DFT-PBEsol run on Nb2Sn3Ge (Fdd2), -1.2% uniaxial strain along [001] finished: calculated band gap = 0.00 eV
TPSS run on rhombohedral ZnCd3S2Te2 (R3m), +1% biaxial strain parallel to (0001), zero out-of-plane strain finished: calculated band gap = 0.32 eV
HISS run on tetragonal Mg4Eu3Sr (P4/mmm) finished: calculated band gap = 0.00 eV
MS0 run on monoclinic InAlHgSe2Te2 (C2) finished: calculated band gap = 1.20 eV
DFT (LDA) run on Mn2Au10AlIn (I4/mmm), spins ferromagnetic finished: calculated band gap = 0.00 eV
DFT-r2SCAN run on rhombohedral Ge7Si6C (R3m), pressure: 12 GPa finished: calculated band gap = 0.00 eV
DFT-HSE06 run on tetragonal VCu2NaS4 (P-42m), +2.4% uniaxial deformation along [110], cell otherwise fixed finished: calculated band gap = 1.97 eV
TM run on WAl12 (Im-3) finished: calculated band gap = 0.00 eV
DFT-HSE06 run on monoclinic Zn2Pb4Se3Te3 (C2/m), pressure: 1.5 GPa finished: calculated band gap = 0.63 eV
B3LYP run on monoclinic SnGeSSe (P2_1/m), under biaxial strain of -2% in the (001) plane finished: calculated band gap = 1.50 eV
DFT-HSE06 run on orthorhombic MgRbCsI4 (Cmcm) finished: calculated band gap = 3.57 eV
DFT-HSE06 run on Fe2Pt (P-3m1) finished: calculated band gap = 0.00 eV